Computed values

crystal; symmetry; system; method; remark; K_0 [GPa]
Cs₃RbSe₂; #69; -; SevenNet-0+D3(BJ) (machine-learned potential); -; 14
CoO₂Rb; #194; -; DFT (PBEsol); -; 140
YAu3B2; P6/mmm; -; SevenNet-0 (machine-learned potential); -; 220
Co₅Mo; #65; -; DFT (PBEsol); -; 244
Li₂ScSe₄Y; #10; -; DFT (PBEsol); -; 49
Cd₅SeTe₄; #82; -; DFT (PBEsol); -; 43
Ag₂CTa₂; #166; -; r2SCAN meta-GGA; -; 160
BaHfO₆P₂; #166; in the BaB₂HfO₆ lattice; DFT (PBEsol); doubtful: a control may not isolate what it is meant to, or may not be quite as described; 111
ReMoPBi3; Cm; -; MACE-MPA-0 (machine-learned potential); -; 60
Mg₂SnTe₄; #121; -; SevenNet-l3i5+D3(BJ) (machine-learned potential); doubtful: it relaxed to a cell whose proportions differ from the given one's by over 8%; 17
Cu₉Pd₂Pt; #123; -; PET-OMat-S (machine-learned potential); -; 160
GeS₄Sc₂; #227; -; DFT (PBEsol); -; 61